Calculated properties

| crystal | system | functional | remark | unsigned energy difference of the defect between the two domains [eV] |
|---|---|---|---|---|
| Y_Al substitutional defect at the 180° DW on (21-30) in wz-AlN | IDB* with kinks every 2½ cells, wall stepping by motion of these kinks, -2% biaxial strain perpendicular to the polar axis, charge state 0, one defect per 81 Å² of wall area | HSE06 on r2SCAN+rVV10 geometries | not checked against measurements | 0.000 |
| Al-doped 180° (100) domain wall (Al on the Hf site) in the polar orthorhombic Pca2_1 phase of Hf0.5Zr0.5O2 | with the tetragonal pattern reversed and the polar layers in register, cations ordered in planes that alternate along c, charge -1, defect at (0, 0, 0) of the non-polar parent's cell, one defect per 51 Å² of wall | r2SCAN on r2SCAN+rVV10 geometries | not checked against measurements; uncorrected for its images' field, which can attract the wall | 0.001 |
| Gd-doped 180° (010) domain wall (Gd on the Hf site) in the polar orthorhombic Pca2_1 phase of Hf0.5Zr0.5O2 | tetragonal displacement pattern kept, in-register polar layers, alternating cation planes normal to c, defect charge state -1, fractional position (0, 0, 0) in the nonpolar parent structure, one defect for every 53 Å² of wall | r2SCAN on r2SCAN+rVV10 geometries | not checked against measurements; uncorrected for its images' field, which can attract the wall | 0.000 |
| Mg–Hf pair replacing two host Ga atoms at the 180° domain wall lying in the (10-10) plane of wurtzite (P6_3mc) GaN | m-plane IDB*, defect in the 0 charge state at (0.333, 0.667, 0) + (-0.333, 0.333, -0.5), nonpolar parent setting, areal density 1/(99 Å²) | HSE06 on r2SCAN+rVV10 geometries | not checked against measurements | 0.023 |
| V_O point defect at the 180° DW on (100) in o-ZrO2 (Pca2_1) | with the tetragonal pattern reversed and the polar layers in register, charge +2, defect at (0.25, 0.75, 0.25) of the non-polar parent's cell, 3-fold O site, one defect per 51 Å² of wall | LDA on r2SCAN+rVV10 geometries | not checked against measurements; uncorrected for its images' field, which can attract the wall | 0.004 |
| Y on the Hf sublattice paired with a missing O atom at the 180° ferroelectric domain wall on (100) in polar orthorhombic (Pca2₁) Hf0.5Zr0.5O2 | cation layers stacked alternately along c, same tetragonal pattern and aligned polar layers across the wall, defect (q = +1) on nonpolar parent sites (0, 0, 0) and (0.25, -0.25, -0.25), O site of coordination number 3, one defect for every 51 Å² of wall | r2SCAN on r2SCAN+rVV10 geometries | not checked against measurements; uncorrected for its images' field, which can attract the wall | 0.225 |
| Gd on the Hf sublattice paired with a missing O atom at the 180° ferroelectric domain wall on (010) in polar orthorhombic (Pca2₁) HfO2 | tetragonal mode preserved across the wall, polar layers in registry, q = +1, defect pair at (0, 0, 0) and (0.25, -0.25, -0.25) in the nonpolar parent cell, 3-fold coordinated O site, one pair per 53 Å² of wall | HSE06 on r2SCAN+rVV10 geometries | not checked against measurements; the defect's form is only metastable; uncorrected for its images' field, which can attract the wall; the defect changes its form as the wall passes | 0.127 |
| V_O point defect at the 180° DW on (010) in o-HfO2 (Pca2_1) | with the tetragonal pattern kept and the polar layers in register, at -1% biaxial strain across the polar axis, charge +2, defect at (0.25, 0.25, 0.25) of the non-polar parent's cell, 4-fold O site, one defect per 53 Å² of wall | HSE06 on r2SCAN+rVV10 geometries | not checked against measurements; uncorrected for its images' field, which can attract the wall | 0.002 |
| Y-doped 180° (100) domain wall (Y on the Hf site) in the polar orthorhombic Pca2_1 phase of HfO2 | same tetragonal distortion in both domains, no polar-layer offset, q = -1, defect at nonpolar parent coordinates (0, 0, 0), 51 Å² of DW per defect | HSE06 on r2SCAN+rVV10 geometries | not checked against measurements; uncorrected for its images' field, which can attract the wall | 0.003 |
| Si-doped 180° (010) domain wall (Si on the Hf site) in the polar orthorhombic Pca2_1 phase of HfO2 | same tetragonal distortion in both domains, no polar-layer offset, q = 0, defect at nonpolar parent coordinates (0, 0, 0), 53 Å² of DW per defect | r2SCAN+rVV10 | not checked against measurements | 0.001 |
| La on the Hf sublattice paired with a missing O atom at the 180° ferroelectric domain wall on (010) in polar orthorhombic (Pca2₁) HfO2 | tetragonal mode preserved across the wall, polar layers in registry, q = +1, defect pair at (0, 0, 0) and (0.25, -0.25, -0.25) in the nonpolar parent cell, 3-fold coordinated O site, one pair per 53 Å² of wall | r2SCAN+rVV10 | not checked against measurements; the defect's form is only metastable; uncorrected for its images' field, which can attract the wall; the defect changes its form as the wall passes | 0.497 |
| N-doped 180° (100) domain wall (N on the O site) in the polar orthorhombic Pca2_1 phase of Hf0.5Zr0.5O2 | with the tetragonal pattern reversed and the polar layers in register, cations ordered in planes that alternate along c, charge -1, defect at (0.25, 0.75, 0.25) of the non-polar parent's cell, 3-fold O site, one defect per 51 Å² of wall | r2SCAN+rVV10 | not checked against measurements; uncorrected for its images' field, which can attract the wall | 0.003 |